Calculations on one CO molecule in amorphous GeS2 with rev-vdW-DF2 on r2SCAN+rVV10 geometries (remark: not checked against measurements; a learned potential made the glass; in some cells the barrier is only a lower bound for its path, or one of the path's saddles is unconfirmed, so the barrier may be too low) yield a barrier to permeation (highest point of the easiest path through the glass, relative to the free gas, median over 5 cells) of 0.47 eV and a barrier to diffusion (highest point of the easiest path through the glass, relative to the lowest site, median over 5 cells) of 0.72 eV.

With r2SCAN meta-GGA, we obtain for an O atom (bonded to 4 Zn; 2.93 Å from the defect) at interstitial H (charge -1; as H on metal; nearest metals Zn at 1.7 Å, Zn at 1.8 Å, Zn at 2.7 Å, Zn at 3.0 Å and Zn at 3.3 Å) in a-GaZnO (Ga:Zn = 1:2) (remark: such values missed their lab check; a learned potential made the glass; usually not the lowest form at this charge; includes a lasting rearrangement of the glass) a quadrupole coupling C_Q of ¹⁷O of 1.87 MHz and a field-gradient asymmetry η of 0.47.

With r2SCAN meta-GGA, we obtain for a Ga atom (with a share of the trapped electrons; neighbours O at 1.89, 1.90 and 1.93 Å; nearest metal Zn at 2.53 Å; 1.65 Å from the defect) at an O vacancy (charge 0; the missing O was bonded to 1 In, 1 Ga and 1 Zn; nearest metals Zn at 1.5 Å, Ga at 1.7 Å, In at 2.5 Å, In at 3.1 Å and Ga at 3.4 Å) in amorphous In-Ga-Zn oxide (In:Ga:Zn = 3:2:1) (remark: a learned potential made the glass) a gain of s electrons in the atom's sphere (relative to the same atom without the defect) of 0.10.

With HSE06+D3(BJ), we obtain for an O vacancy near the interface of amorphous HfO2 on monolayer MoS2 (4.3 Å into the amorphous HfO2 from interface 2, at a site bonded to 4 Hf, Fermi level at the VBM of monolayer MoS2, against O2 molecules) (remark: one site in one model; includes a wider rearrangement of the stack; not converged with the cell's size; a lower structure may be missing; not checked against measurements) a formation energy (charge +2) of -0.66 eV.

Calculations on the reaction Rh(EtCp)(cod)* → Rh(cyclo[C(CHCH3)CHCHCHCH])(cod)* + H* on Rh(111) precovered with 10.2 H per nm² (1.57 nm² cell, cod: 1,5-cyclooctadiene) with harmonic transition-state theory on r2SCAN+rVV10//rev-vdW-DF2 (remark: the same calculation in rev-vdW-DF2 missed its lab check on clean surfaces' barriers; the slab's lower magnetic state isn't used; may be too fast, as any rise to the separated fragments isn't counted) yield a log10 of the forward rate constant in s⁻¹ (200 °C) of 11.2, a log10 of the forward rate constant in s⁻¹ (300 °C) of 11.5 and a log10 of the forward rate constant in s⁻¹ (400 °C) of 11.7.

Calculations on GaEt3 adsorbed on amorphous Al2O3 with 7.2 F per nm² (molecular adsorption, coverage 0.90 nm⁻²) with rev-vdW-DF2//r2SCAN+rVV10 (remark: not checked against measurements; one small patch, and a learned potential made the glass; the surface is metastable, as it has a lower form; a bond of the surface opens) yield an adsorption energy (negative if bound) of -0.97 eV.

Calculations on the reaction Ni(tmeda)Cl₂* + AlCl₂* → Ni(tmeda)Cl* + AlCl₃* on Al-terminated Ni₂Al₃(10-11) (tmeda: tetramethylethylenediamine) with harmonic transition-state theory on optB88-vdW//rev-vdW-DF2 (remark: the same calculation in rev-vdW-DF2 missed its lab check on barriers) yield a log10 of the forward rate constant in s⁻¹ (200 °C, per site at unit coverages) of 10.1, a log10 of the forward rate constant in s⁻¹ (300 °C, per site at unit coverages) of 10.5, a log10 of the forward rate constant in s⁻¹ (400 °C, per site at unit coverages) of 10.8 and a log10 of the backward rate constant in s⁻¹ (300 °C, per site at unit coverages) of 4.7.

Calculations on an In atom (bonded to 6 O at 2.08 to 2.44 Å) in amorphous indium gallium zinc oxide with an atomic ratio of In:Ga:Zn = 10:1:1 (undefected host, quenched structure no. 7) with LAK on r2SCAN geometries (remark: such values missed their lab check, which had only other elements; a learned potential made the glass) yield a quadrupole coupling C_Q of ¹¹⁵In of -233 MHz.

Calculations on the band of the Hf-O stretch of O bonded to two Hf and Ru (the lower in wavenumber of 2 such; one mode per cell) at the reacting site after the step O-H* + RuCp2 → O-Ru(C5H5)* + CpH on hydroxylated monoclinic HfO2(-111), with 2.3 terminal OH and 2.3 bridging OH per nm² (1.3 nm² cell) with DFT (PBEsol) (remark: not checked against measurements; the product may have lower forms; less sure, as it couples to atoms that were held) yield an infrared intensity (per cell, field normal to the surface) of 0.7 km/mol.

Calculations on vacancy-compensated Sc-doped Pca2₁ Hf₀.₇₅Zr₀.₂₅O₂, Sc on 12.5% of cation sites and vacancies on 3.12% of O sites (zero external stress, one special quasi-random Hf₂₁Zr₇Sc₄O₆₂ cell, domain-wall-free switching with interchange of the spacer and polar layers) with HSE06 on r2SCAN+rVV10 geometries yield a calculated band gap (at the transition state) of 5.5 eV.

With ωB97M-V/SMD//B3LYP-D4, we obtain for the third transition state for cleavage of the Ti–O bond in the TiO₂ cluster model Ti(OH)F₂-OTi(OH)₃ by HF₂⁻ in aqueous solution (3 further explicit waters, etchant at 1 mol/L, a path on which the metal first binds the new group; at this point: 2 H transfers) a Ti-O Wiberg bond order (bond to the leaving group) of 1.31, an intrinsic atomic orbital charge on the central Ti of 1.56 e and an intrinsic atomic orbital charge on the leaving O of -0.75 e.

With ωB97X-D3(BJ), we obtain for the transition state of the gas-phase abstraction reaction between W(CH₃)₆ and OH to give W(CH₂)(CH₃)₅ and H₂O (doublet PES) a C-H distance (breaking bond) of 1.16 Å, a C-H Mayer bond order (breaking bond) of 0.77, a O-H distance (forming bond) of 1.53 Å and a O-H Mayer bond order (forming bond) of 0.21.